First-principles data

## a-InGaZnO4, Zn atom (bonded to 4 O; 3.96 Å from the defect) at an O vacancy (charge 0; the missing O was bonded to 1 In, 1 Ga and 1 Zn; nearest metals Ga at 1.7 Å, Zn at 1.8 Å, In at 2.4 Å, Zn at 3.2 Å and In at 3.4 Å)
LAK on r2SCAN geometries results
remark: such values missed their lab check; a learned potential made the glass
C_Q (e²qQ/h) of ⁶⁷Zn: -22.7 MHz

## α-gallium sesquioxide (No. 167), C-on-Ga substitution, orientational average, C in an off-center position, net defect charge +1, free-carrier scattering omitted
r2SCAN + T-matrix and Boltzmann transport results
remark: this method missed its lab check on dopants that give free carriers; the defect's scattering is probably a little low
lattice thermal conductivity at 300 K for a defect concentration of 1 × 10¹⁷ cm⁻³: 16.3 W/m·K
lattice thermal conductivity κL (300 K, 1e18 defects/cm³): 16.3 W/m·K
lattice thermal conductivity κl (300 K, 1e19 defects/cm³): 15.9 W/m·K
lattice thermal conductivity at 300 K for a defect concentration of 1 × 10²⁰ cm⁻³: 13.1 W/m·K
κL at 300 K with 1 × 10²¹ defects/cm³: 6.96 W/m·K

## AlMe3 adsorbed on hydroxylated wurtzite ZnO(0001), with 5.6 bridging OH per nm², coverage 0.92 per nm², intact
rev-vdW-DF2//r2SCAN+rVV10 results
remark: not checked against measurements; partly dissociated, with a bond stretched by over 18%; the slab has an unscreened polarization field; at best metastable, as a reacted form is lower in r2SCAN+rVV10; a bond of the surface opens
ΔE_ads relative to ½ Al2(CH3)6(g): -1.49 eV

## B32 GaLi, DFT-r2SCAN optimised crystal structure
HSE results
average Fermi velocity: 6.77 ×10⁵ m/s

## aqueous conversion of [Fe(C2H3O2)(H2O)5]²⁺ (octahedral, sextet, ligand bound by 1 carboxyl O) to [Fe(C2H3O2)(H2O)4]²⁺ (octahedral, sextet, ligand bound by 2 carboxyl O), balanced by liquid water; ligand, in any protonation state: acetate
PBE0-D3(BJ)/SMD//B3LYP-D4 with no outer waters results
remark: not checked against measurements
standard-state Gibbs free energy change (25 °C): 12.0 kJ mol⁻¹

## orthorhombic disilicon dinitride oxide (No. 36), O vacancy next to a F-on-O substitution, charge +1, C1 but nearly Cs symmetry, atom: the defect's F, with 2 Si as neighbours
PBEsol at r2SCAN's lattice results
Einstein frequency along the stiffest axis (all other atoms fixed): 456 cm^-1

## OH-terminated a-WO3 (4.1 OH/nm²) as a model for tungsten native oxide, HfI4 adsorbed, A = 1.46 nm², P = 10 Pa
transition-state theory on HSE06-D3(BJ)//r2SCAN+rVV10 results
remark: not checked against measurements; one patch of a glass that a learned potential made
log10 of the fractional coverage of physisorbed or chemisorbed intact molecules in equilibrium with the gas at 250 °C, not counting reactions: 0.0

## Ru_i in amorphous HfAl2O5, charge state +4, ground-state site in each structural model, averaged over models
r²SCAN results
remark: this method missed its lab check; a learned potential made the glass
minimum interatomic distance to Ru: 1.81 Å

## cubic AlOs (No. 221), V_Al–N complex
RPBE on rescaled r2SCAN geometries results
remark: not checked against measurements; the lone vacancy reconstructs, with one Os atom moved from its own site to a site of Al
log₁₀ cv for 50% N trapping at 100 °C (cv in vacancies per host atom): -11.1
log₁₀ cv for 50% N trapping at 400 °C (cv in vacancies per host atom): -6.3
log₁₀ cv for 50% N trapping at 800 °C (cv in vacancies per host atom): -4.0

## polar orthorhombic (Pca21) ZrO2 with Te on 12.5% of the cation sites, stress-free, one quasi-random Zr28Te4O64 cell, uniform polarization reversal with oxygen crossing the cation planes, through Pbcm
DFT-LDA results
remark: the same calculation in r2SCAN+rVV10 missed its lab check; real films switch at far lower fields
Ec (intrinsic, max. path slope, forward): 17.1 MV/cm
backward intrinsic coercive field (maximum-slope estimate from the switching path): 17.1 MV/cm

## amorphous TiO2 with 4.1 OH/nm², H2 adsorbed on a full inhibitor layer of 3-hexyne (bound by hexyne + H* → C6H11*; 2.7 per nm²), 1.46 nm² supercell
optB88-vdW//r2SCAN+rVV10 results
remark: r2SCAN+rVV10 missed its lab check on layers' densities and losses; one patch of a glass that a learned potential made
non-dissociative adsorption energy (negative if bound): -0.10 eV

## orthorhombic SnCu2Te3 (No. 44), crystal structure from r2SCAN, cell edges a, c, b in order of increasing length
r2SCAN + SOC + Boltzmann transport with a constant mean free path results
remark: the same calculation in r2SCAN missed its lab check; without dispersion, so weakly bound layers or chains may lie too far apart; its Fermi surface is small, so slight doping could change this greatly; it has a gap, or nearly one, in some functional, so may be no metal; so anisotropic that a polycrystal's value can lie far from the mean
Hall carrier density at 295 K from the absolute value of the average Hall coefficient: 0.118 ×10²² cm⁻³
Hall mobility at 295 K divided by the mean free path in nm: 2.35 cm² V⁻¹ s⁻¹

## ferroelectric orthorhombic hafnium(IV) oxide, Ce-on-Hf substitution
DD-RSH-CAM results
remark: less sure for a partly filled d or f shell; not checked against measurements
(−1/0) charge transition level above the VBM: 4.32 eV
(−1/0) charge transition level below the CBM: 2.78 eV

## a free-standing (001) film of 7 cation layers cut from rutile (P42/mnm) GeO2, bare
r2SCAN+rVV10 results
remark: not checked against measurements
tensile (+) or compressive (−) surface stress along the cell's 4.40 Å axis: 4.80 N/m
surface stress f⊥ (perpendicular to the 4.40 Å cell edge, positive for tension): 4.81 N/m
magnitude of the surface shear stress along the 4.40 Å cell edge: 6.79 N/m

## gas-phase electron-impact dissociative ionization GaCl(OH2) + e⁻ → Cl⁺ + Ga(OH2) + 2e⁻
r2SCAN-D4//ωB97X-D3(BJ) results
remark: not checked against measurements
thermochemical threshold at 0 K: 17.91 eV

## Al(CH3)3 adsorbed on the Al-terminated RuAl(100) surface precovered with 14.9 Al atoms/nm², surface cell area 1.07 nm²
r2SCAN+rVV10//rev-vdW-DF2 results
remark: the same calculation in rev-vdW-DF2 missed its lab check on clean surfaces; an adsorbed state may be short-lived; the layer is metastable
Ead (negative = bound): -0.63 eV

## peroxide O-O bond arising from self-trapping of holes (net charge +2) in amorphous In-Ga-Zn-O with [In]:[Ga]:[Zn] = 3:2:1, on atoms within a few Å of an O site at the top of the valence band, originally bonded to Ga at 2.01 Å, In at 2.12 Å, In at 2.12 Å, Zn at 2.15 Å
r²SCAN results
remark: a learned potential made the glass; not checked against measurements, and a related check on crystals missed; one site in one model; the holes would rather be in the valence band
(0/+2) charge transition level below the CBM: 1.53 eV
(0/+2) charge transition level above the VBM: -0.21 eV

## tetragonal (P42/nmc) HfO2 with Fe on 12.5% of the cation sites and compensating vacancies on 3.12% of the O sites, stress-free, one quasi-random Hf28Fe4O62 cell
HSE results
remark: not checked against measurements; the tetragonal cell is distorted, and is tetragonal only on average
average ion-clamped dielectric constant ε∞: 4.50

## corundum (aluminum(III) oxide), interstitial Cu atom, charge +3, spin 1, about S6 symmetry, nucleus: Cu with 6 O at 1.92 Å, part of the defect and with the most spin
DD-PBE0 on HSE06 geometries results
remark: transition-metal guests' couplings missed their lab check; the orbital term is left out, and may be large
dipolar ⁶³Cu hyperfine coupling A_dip (A∥ = A_iso + 2A_dip): -8.65 MHz

## rutile tin(IV) oxide, P-on-O substitution
r2SCAN with HSE06 band edges results
remark: the host's gap may be too narrow; this method missed its lab check
(0/+1) charge transition level above the VBM: 2.72 eV
(0/+1) charge transition level below the CBM: 0.13 eV

## clean Si0.5Ge0.5(001)-(2×1) surface of a layer commensurate with the silicon lattice (−2.0% in-plane strain), reaction GeH4(g) → GeH3* + H* (dissociative adsorption) at the two atoms of one dimer (bare Ge and bare Ge), 2.36 nm² surface cell
transition-state theory on HSE06-D3(BJ)//r2SCAN+rVV10 results
remark: r2SCAN+rVV10 missed its lab check on barriers; one random arrangement of the alloy
log10 of the reaction rate per free site in s⁻¹ from the gas at 1 Torr and 400 °C: 0.9
log10 of the reaction rate per free site in s⁻¹ from the gas at 1 Torr and 600 °C: 1.4
log10 of the reaction rate per free site in s⁻¹ from the gas at 1 Torr and 800 °C: 1.9
log10 of the reaction rate per free site in s⁻¹ from the gas at 1 Torr and 1000 °C: 2.2
log10 k_ads→TS (k in s⁻¹) at 400 °C: 7.0
log10 k_ads→TS (k in s⁻¹) at 600 °C: 8.2

## orthorhombic CoNbSi (No. 62), r²SCAN geometry, b < a < c setting
HSE results
resistivity–mean free path product for transport along a, constant-λ approximation: 63.4 ×10⁻¹⁶ Ω m²
product of bulk resistivity and electron mean free path for current along b, with constant mean free path: 35.7 ×10⁻¹⁶ Ω m²
(ρ₀λ)_c, constant mean free path: 44.2 ×10⁻¹⁶ Ω m²
ρλ product (constant mean free path, from the direction-averaged conductivity): 45.2 ×10⁻¹⁶ Ω m²

## gas-phase DI channel e⁻ + CoHF2 → 2e⁻ + CoF2⁺ + H
CCSD(T)//ωB97X-D3(BJ) results
remark: not checked against measurements; spin-contaminated
thermochemical threshold at 0 K: 12.47 eV

## gas-phase reaction Si(CH3)3(N(C(CH3)(NCH(CH3)2))(CH(CH3)2)) → CH3CH(CH3)NC(CH3)NC(CH3)CH3 + SiH(CH3)3
transition-state theory on ωB97M(2)//PBE0-D3(BJ) with Lindemann falloff results
remark: the same calculation in ωB97M-V missed its lab check on main-group rates
log10 of the first-order rate constant in s⁻¹ at 300 °C under 100 Pa of N2: -9.0